According to r2SCAN shifted to the HSE06 gap, AcSeF in P63/mmc has a photon energy at which the direct absorption coefficient reaches 1 μm⁻¹ of 3.09 eV, a calculated absorption edge offset above Eg of 0.09 eV, a photon energy at which the direct absorption coefficient reaches 10 μm⁻¹ of 4.26 eV, an α_direct at λ = 589 nm of 0.00 per μm and an ideal solar conversion efficiency of a 0.5 micron thick PV cell without phonon-assisted absorption of 3.5 %.
According to r²SCAN, PdYSr2O6 in Fm-3m has a site-resolved magnetic moment (Pd) of 0.33 μB and a site-resolved magnetic moment (O) of 0.10 μB.
According to r²SCAN, Sn2NiMg in Cmcm has an incompressibility of 78 GPa.
At the r2SCAN+U level, MnAuF6 in C2/c shows an elastic stiffness constant C11 of 76.4 GPa, an elastic stiffness constant C12 of 22.5 GPa, an elastic stiffness constant C13 of 47.4 GPa, an elastic stiffness constant C22 of 33.4 GPa, an elastic stiffness constant C23 of 29.2 GPa and an elastic stiffness constant C33 of 84.4 GPa.
According to r2SCAN+U, double perovskite OsCuSr2O6 has a colour parameter L* of 56, an a* of -2, a CIE b* of -2 and a C* value in CIELAB color space of 3.
According to r²SCAN, IrNbGe in Pnma has an orbital-resolved DOS at EF for Nb 4d (eV⁻¹ per Nb atom) of 0.34, an orbital-resolved DOS at EF for Ir 5d (eV⁻¹ per Ir atom) of 0.19, an orbital-resolved DOS at EF for Ge 4s (eV⁻¹ per Ge atom) of 0.004 and an orbital-resolved DOS at EF for Ge 4p (eV⁻¹ per Ge atom) of 0.034.
At the r²SCAN level, PdHf2H2 in I4/mmm shows an absolute value of eQV_zz/h at the hydrogen nucleus of 0.0045 MHz and a position of the highest-frequency peak in the hydrogen NQR spectrum of 0.0034 MHz.
At the r²SCAN level, AlRhLa in P-62m shows a formation enthalpy of -0.83 eV/atom.
According to r2SCAN shifted to the HSE06 gap, V2CsAsO8 in P-3 has a long-wavelength refractive index of 1.89, an ion-clamped dielectric constant of 3.57, a refractive index at a wavelength of 589 nm of 1.94, a long-wavelength Δn of 0.068, a birefringence Δn at 589 nm of 0.070 and an Abbe number Vd of 25.
According to r²SCAN, IrMg6 in Cmcm has a hyperbolic bandwidth of 0.00 eV and a mean ε2 over 800–2500 nm (interband only, no Drude term) of 45.
At the r²SCAN level, ReCePO in P4/nmm shows a bandgap calculated with spin–orbit coupling (SOC) of 0.00 eV.
According to HSE, ordered Cs0.5Na0.5HgF4 in P-1 has a calculated band gap of 2.26 eV.